Calculated properties

r²SCAN gives HfIr5Al4 in P4/mmm, tetragonal a bulk modulus of 247 GPa.
r²SCAN gives B2 HfPt a mean interband ε2 from 800 to 2500 nm of 28.
r²SCAN gives YSc2Al9 in P4/mmm a colour CIELAB (L*) of 83, a colour CIELAB (a*) of -2, a colour CIELAB (b*) of 0.00 and a colour CIELAB (C*) of 2.
r²SCAN gives NpGa4 in Imma, orthorhombic a bulk modulus of 78 GPa.
r²SCAN+rVV10 predicts that Ag3SbSe2S2 in C2, monoclinic has a band centre from the valence band top (filled shells, Se 4p) of -2.78 eV, an electrons per atom (filled shells, S 3p) of 4.7 and a band centre from the valence band top (filled shells, S 3p) of -3.24 eV.
r²SCAN+rVV10 gives CrTeSe in C2/m, monoclinic a resistivity times mean free path along worst axis of 36.1 ×10⁻¹⁶ Ω m² and a spin polarisation of current of -1 %.
r²SCAN+U gives PaUTi2O8 in P1, triclinic a distance to the next valence band of its spin of 0.48 eV.
r²SCAN gives LiVTe2 in C2/m, monoclinic a states at Fermi level with spin-orbit coupling of 0.30 per eV per atom.
r²SCAN predicts that La2Pd4As3Te in P-4m2, tetragonal has a states at Fermi level with spin-orbit coupling of 0.48 per eV per atom.
r²SCAN+U gives Rb2VO(P2O7) in Pnma a density of 3.19 g/cm³.
r²SCAN+rVV10 gives PbAl2Te4 in P4/nbm, tetragonal a mean Bader basin volume (Pb) of 28.2 Å³, a mean Bader basin volume (Al) of 8.1 Å³ and a mean Bader basin volume (Te) of 44.2 Å³.
r²SCAN+rVV10 gives BaZnMnTe3 in Cmcm, orthorhombic an energy above hull of 61 meV/atom, a cohesive energy of 3.50 eV/atom, a density of 5.92 g/cm³ and a formation energy with spin-orbit coupling of -1.012 eV/atom.
r²SCAN gives Fe2Co3Al in Cmmm, orthorhombic an elastic constant (C44) of 158 GPa, an elastic constant (C55) of 160 GPa and an elastic constant (C66) of 82.2 GPa.
r²SCAN predicts that Ca5Mg4In in P4/mmm, tetragonal has an interband ε2 (0.5 eV) of 34, an interband ε2 (0.75 eV) of 10, an interband ε2 (1 eV) of 6.2, an interband ε2 (1.25 eV) of 9.3, an interband ε2 (1.5 eV) of 12 and an interband ε2 (2 eV) of 9.4.
r²SCAN predicts that LaMg2InSn in I4mm has an interband ε2 (0.5 eV) of 71, an interband ε2 (0.75 eV) of 29, an interband ε2 (1 eV) of 19, an interband ε2 (1.25 eV) of 23, an interband ε2 (1.5 eV) of 23 and an interband ε2 (2 eV) of 19.
r²SCAN+rVV10 predicts that C4H20N4O6P2Zn in P21/c, monoclinic has an electrons per atom (filled shells, N 2p) of 4.0, a band centre from the valence band top (filled shells, N 2p) of -5.20 eV, an electrons per atom (filled shells, H 1s) of 0.5, a band centre from the valence band top (filled shells, H 1s) of -6.16 eV, an electrons per atom (filled shells, Zn 3d) of 10 and a band centre from the valence band top (filled shells, Zn 3d) of -4.43 eV.
r²SCAN predicts that C6H16Cl2N4O10 in P21/c, monoclinic has a r2SCAN gap without the coupling of 4.03 eV.
r²SCAN gives 121Sb Mössbauer spectroscopy of Hf3Zr3MnSb2 in P-62m, hexagonal an isomer shift against InSb (Sb) of 2.25 mm/s, a quadrupole coupling (Sb) of -0.22 mm/s, a field gradient Vzz (Sb) of 0.49 ×10²¹ V/m² and a field gradient's asymmetry (Sb) of 0.20.
r²SCAN gives Pt2CuAg in R-3m, rhombohedral a nearest neighbours (Pt–Cu) of 2.62 Å and a nearest neighbours (Ag–Ag) of 2.76 Å.
r²SCAN+U predicts that Ba3U2VO9 in P-3m1 has a sizes of spin moments (with spin-orbit coupling, U) of 0.89 μB and a sizes of spin moments (with spin-orbit coupling, V) of 2.09 μB.
r²SCAN predicts that Hf4AgIn in Cmmm has a theoretical band gap with spin-orbit coupling of 0.00 eV.
r²SCAN predicts that AcRh(BO3)2 in R-3, rhombohedral has an electron effective mass of 2.00 electron masses.
r²SCAN predicts that Ti20Si12C in P2/m, monoclinic has a formation energy of -0.84 eV per atom.
r²SCAN+rVV10 predicts that W2TeSe3 in Pm has an absorption of a small sphere in water (400 to 700 nm) of 7.1 μm²/μm³ and an absorption of a small sphere in water (700 to 1350 nm) of 3.6 μm²/μm³.
r²SCAN gives La2Pd6AuB in C2/m an absorption of a small sphere in water (400 to 700 nm) of 19 μm²/μm³ and an absorption of a small sphere in water (700 to 1350 nm) of 5.6 μm²/μm³.
r²SCAN gives Ta5Cr4Ru in P4/mmm, tetragonal a mean interband ε2 from 800 to 2500 nm of 39.
r²SCAN gives La3CoSn2 in Pnma a formation energy of -0.65 eV per atom.
r²SCAN gives YMn2Si3 in Cmcm, orthorhombic a formation energy of -0.47 eV per atom.
r²SCAN gives Mn3Sn2Ge in P6/mmm, hexagonal a shear modulus of 65.0 GPa, a Young's modulus of 159 GPa, a Poisson ratio of 0.22, a density of 7.29 g/cm³, a hydrostatic bulk modulus of 93.0 GPa and a universal anisotropy index of 0.20.
r²SCAN+rVV10 gives MgAl2Se4 in P-42m, tetragonal a hole mass (in the ab plane) of 0.85 m_e and a hole mass (along c) of 25 m_e.
r²SCAN predicts that MgPt6Sb in P4/mmm, tetragonal has a states at the Fermi level per eV per atom of its element (Pt 5d) of 0.62, a states at the Fermi level per eV per atom of its element (Sb 5s) of 0.001 and a states at the Fermi level per eV per atom of its element (Sb 5p) of 0.055.
r²SCAN gives BaLa(BO3)2 in R-3, rhombohedral a quadrupole coupling size (La) of 37.4 MHz, a highest NQR line (La) of 8.02 MHz, a field gradient Vzz (B) of 2.66 ×10²¹ V/m², a field gradient's asymmetry (B) of 0.00, a quadrupole coupling size (B) of 2.61 MHz and a highest NQR line (B) of 1.31 MHz.